formula  symmetry  case  method  remark  result
isolated neutral P–Cu atom pair  -  lowest state found, φ defined by V(r) = (Z_1Z_2e²/4πε_0r)φ(r)  scalar-relativistic r²SCAN  not checked against measurements  screening function (1.8 Å apart) -0.000523; screening function (2 Å apart) -0.000810
Σ5 (001) twist grain boundary in fluorite CoSi2  -  -  RPBE  not checked against measurements; may include another fault beside the boundary; a lower structure may exist  work of separation 3.00 J/m²
a-InGaZnO (In:Ga:Zn = 3:2:1)  -  In atom (bonded to 5 O; to 4 O without the defect; 3.53 Å from the defect) at interstitial H (charge -1; as H on metal; nearest metals Ga at 1.6 Å, In at 2.5 Å, In at 2.7 Å, Ga at 3.2 Å and Ga at 3.3 Å)  LAK on r²SCAN geometries  such values missed their lab check, which had only other elements; a learned potential made the glass; usually not the lowest form at this charge; includes a lasting rearrangement of the glass  quadrupole coupling C_Q of ¹¹⁵In 411 MHz
gas-phase ion-pair formation e⁻ + GaMe3(NMe3) → GaMe2(NMe3)⁺ + CH3⁻ + e⁻  -  -  ωB97M-V//ωB97X-D3(BJ)  not checked against measurements  thermochemical threshold energy at 0 K 8.01 eV
a-InGaZnO (In:Ga:Zn = 1:1:2)  -  O atom (bonded to 1 In, 1 Ga and 1 Zn; 3.08 Å from the defect) at interstitial H (charge +1; as a hydroxyl; nearest metals Zn at 2.3 Å, Zn at 2.5 Å, Ga at 2.5 Å, In at 2.9 Å and Ga at 3.0 Å)  HSE06 on r²SCAN geometries  such values missed their lab check; a learned potential made the glass  quadrupole coupling C_Q of ¹⁷O 6.20 MHz
a-InGaZnO (In:Ga:Zn = 3:1:1)  -  O atom (bonded to 4 In; 3.26 Å from the defect) at interstitial H (charge +1; as a hydroxyl; nearest metals In at 2.6 Å, In at 2.6 Å, In at 3.0 Å, Ga at 3.2 Å and In at 3.8 Å)  LAK on r²SCAN geometries  such values missed their lab check; a learned potential made the glass  quadrupole coupling C_Q of ¹⁷O -1.18 MHz
gas-phase dissociative ionization e⁻ + AlCl(SMe) → AlCl⁺ + SMe + 2 e⁻  -  -  CCSD(T)//ωB97X-D3(BJ)  not checked against measurements  thermochemical threshold energy at 0 K 11.01 eV
gas-phase reaction SiH3OCH(CH2N(CH3)2)(CH3) → SiH3OCH(CH2NCH3)(CH3) + CH3  -  -  optB88-vdW//PBE0-D3(BJ)  not checked against measurements  reaction enthalpy at 298 K 314.1 kJ/mol
aqueous-phase hydrolysis of the Sn-O linkage by H3O⁺ in the Sn(OH)3-OSn(OH)3 cluster representing SnO2  -  1 further explicit water, etchant at 1 mol/L, hydrolysis  ωB97M-V/SMD//B3LYP-D4  this method missed its lab check; includes the metal's uptake of water; the metal may hold too few waters; with so few waters the separated reactants lie too high, so the etchant seems too reactive; forms with a further bridge, which can be much lower, were left out  Gibbs energy of the reactant complex relative to the separated reactants (25 °C) -48.8 kJ/mol; Gibbs energy of the transition state relative to the separated reactants (Sn-O breaks, 25 °C) -14.0 kJ/mol; Gibbs energy of the product complex relative to the separated reactants (25 °C) -15.5 kJ/mol
non-crystalline Si3N4 with 4.3 surface NH2 and 4.3 surface NH per square nanometer  -  inhibitor layer of (3-aminopropyl)triethoxysilane (bound by APTES → SiC9H22NO3* + H*, opening a bond of the surface), supercell area of 1.16 nm²  rev-vdW-DF2//r²SCAN+rVV10  r2SCAN+rVV10 missed its lab check on layers' densities and losses; one patch of a glass that a learned potential made; sensitive to the site; the slab has a lower form; this layer may not form  reaction energy per added molecule (from 0 to 0.9 per nm²) -1.39 eV; reaction energy per added molecule (from 0.9 to 1.7 per nm²) -1.67 eV; reaction energy per added molecule (from 1.7 to 2.6 per nm²) -0.73 eV
amorphous In-Ga-Zn oxide (In:Ga:Zn = 4:2:3)  -  In atom (bonded to 6 O; 3.57 Å from the defect) at interstitial H (charge -1; as H on metal; nearest metals In at 1.8 Å, Zn at 2.3 Å, In at 2.8 Å, Zn at 3.0 Å and Zn at 3.1 Å)  HSE06 on r²SCAN geometries  such values missed their lab check, which had only other elements; a learned potential made the glass; usually not the lowest form at this charge  quadrupole coupling C_Q of ¹¹⁵In -101 MHz
gaseous TaH5⁻  -  doublet, anion of: tantalum pentahydride  ωB97X-D3(BJ)  -  zero-point energy 0.739 eV; lowest harmonic wavenumber 125 cm-1; highest harmonic wavenumber 1785 cm-1
hexagonal zirconium monophosphide  P63/mmc  -  rev-vdW-DF2  not checked against measurements  energy of formation (from solid Zr and black phosphorus) -1.5 eV/atom
gas-phase reaction SiH3OCH(CH3)2 → SiHOCH(CH3)2 + H2  -  -  ωB97M(2)//PBE0-D3(BJ)  the same calculation in ωB97M-V missed its lab check on main-group barriers  activation enthalpy at 298 K (one step) 271.8 kJ/mol
underdense amorphous InGaZnO4 of density 4.75 g/cm³  -  O atom (bonded to 2 In, 1 Ga and 1 Zn; to 2 In and 1 Ga without the defect; 3.99 Å from the defect) at interstitial H (charge +1; as a hydroxyl; nearest metals Zn at 2.4 Å, In at 2.5 Å, Zn at 2.6 Å, Ga at 3.3 Å and Ga at 3.7 Å)  HSE06 on r²SCAN geometries  such values missed their lab check; a learned potential made the glass  quadrupole coupling C_Q of ¹⁷O 2.54 MHz
gas-phase reaction SbH2(NHMe) → SbH + MeNH2  -  -  CCSD(T)//PBE0-D3(BJ)  not checked against measurements; the products need a change of spin  activation enthalpy at 298 K (one step) 175.1 kJ/mol
gas-phase reaction MoOCl4 + H2 → Mo(O)HCl3 + HCl  -  -  ωB97M-V//PBE0-D3(BJ)  not checked against measurements  activation enthalpy at 298 K (one step, from separated reactants) 136.7 kJ/mol; Gibbs energy of activation at 298 K and 1 bar (one step, from separated reactants) 169 kJ/mol; Gibbs energy of activation at 500 K and 1 bar (one step, from separated reactants) 193 kJ/mol; Gibbs energy of activation at 700 K and 1 bar (one step, from separated reactants) 217 kJ/mol
the gas-phase dissociative ionization e⁻ + NbO(NH2) → NbO + NH2⁺ + 2 e⁻  -  -  PBE0-D3(BJ)//ωB97X-D3(BJ)  not checked against measurements  thermochemical threshold energy at 0 K 14.60 eV
gas-phase dissociation GeH2(PH3)⁺ → GeH2⁺ (as loosely held pieces) + PH3  -  -  ωB97M-V//ωB97X-D3(BJ)  not checked against measurements  dissociation energy at 0 K 1.87 eV
a-Al2O3 with a surface OH coverage of 7.2 per nm²  -  reaction Mo(CO)6 → Mo(CO)5* + CO at a full inhibitor layer of methanethiol (bound by MeSH + OH* → CH3S* + H2O; 4.5 per nm²), supercell area of 1.11 nm²  rev-vdW-DF2//r²SCAN+rVV10  not checked against measurements; from a constrained structure, not a true saddle; one patch of a glass that a learned potential made; the slab has a lower form  transition-state energy (relative to the separated reactants) 2.25 eV; activation barrier (from the adsorbed state) 2.79 eV
α-cristobalite SiO2(101) with a surface fluorine density of 4.9 nm⁻²  -  etch step (*O)3SiF + ClF3(g) → (*O)2SiF2 + *OClF2 (ClF3 breaking the Si-O back bond), in-plane cell area of 1.63 nm²  HSE06-D3(BJ)//r²SCAN+rVV10  not checked against measurements  adsorption energy before reaction (negative if bound) -0.23 eV
fcc gold  -  -  r²SCAN + spin-orbit coupling  not checked against measurements  squared Drude plasma energy 78.8 eV²
Sc,Nb-codoped polar orthorhombic HfO2 (Pca2₁) with 6.25% Sc and 6.25% Nb on the cation sites  -  fully relaxed, one Hf28Sc2Nb2O64 SQS, uniform switching through the tetragonal P4_2/nmc structure  r²SCAN+rVV10  this method missed its lab check; real films switch at far lower fields  intrinsic coercive field from the path's steepest slope (forward) 18.4 MV/cm; intrinsic coercive field from the path's steepest slope (backward) 18.7 MV/cm
single Pb atom on freestanding pristine hexagonal bilayer SiO2  -  -  RPBE on r²SCAN+rVV10 geometries  not checked against measurements  barrier to pass through the sheet from where it lands 2.71 eV